DFT results

With DFT-PBEsol, we obtain for a (1 1 0)-oriented Zr$_4$Zn$_3$Al surface (P4/mmm) (film 8.6 angstroms in thickness) a N(E) within ~0.2 eV of E$_F$ of 0.953 states/eV per atom. With r2SCAN+D3(BJ), we obtain for a 2D sheet of monoclinic 1T'-tungsten(IV) telluride (number of layers: 2) a N(E) within ~0.2 eV of E$_F$ of 0.147 states/eV per atom. With optB86b-vdW, we obtain for a slab cut parallel to the (110) plane of BeSnSb$_2$ (thickness: approx. 11 Å, indexing: ordered cell, substitution: Bi for outermost Sb) a N(E) within ~0.2 eV of E$_F$ of 0.092 states/eV per atom. With DFT-PBEsol, we obtain for the (110) surface of B19 TiPt (Pmma) (4.7 Å film) a N(E) within ~0.2 eV of E$_F$ of 1.057 states/eV per atom. Calculations on CoB (cobalt monoboride) (I4$_1$/amd) with DFT (LDA) yield a N(E) within ~0.2 eV of E$_F$ of 0.739 states/eV per atom. Calculations on a (1 1 0)-oriented ScZrZn$_2$ surface (Fm$\bar{3}$m) (film 7.0 angstroms in thickness) with HSE12s+SOC yield a N(E) within ~0.2 eV of E$_F$ of 0.776 states/eV per atom. With SOGGA, we obtain for Fe$_4$Pt$_3$Ni (P4/mmm) a N(E) within ~0.2 eV of E$_F$ of 0.706 states/eV per atom, a spin polarization near the Fermi level of -44.56 % and a largest local spin magnetic moment μ$_{spin}$ of 2.830 μ_B. With DFT-r2SCAN, we obtain for a (1 0 0)-oriented Hf$_2$ZnSi surface (P2$_1$/m) (film 9.9 angstroms in thickness) a N(E) within ~0.2 eV of E$_F$ of 0.721 states/eV per atom. Calculations on Au$_2$Ag$_3$Cu$_2$ (Cmmm) with DFT-HSE06 yield a N(E) within ~0.2 eV of E$_F$ of 0.224 states/eV per atom. With r2SCAN+SOC, we obtain for AuAsTe$_4$ (C2/m) a N(E) within ~0.2 eV of E$_F$ of 0.477 states/eV per atom. Calculations on the (0 0 1) face of CaIrO$_3$ (calcium iridate) (Pnma) (film 10.5 angstroms in thickness) with DFT-r2SCAN yield a N(E) within ~0.2 eV of E$_F$ of 0.695 states/eV per atom. Calculations on the (100) surface of AgAl3 (P4/nmm) (8.6 Å film) with DFT-PBEsol yield a N(E) within ~0.2 eV of E$_F$ of 0.372 states/eV per atom.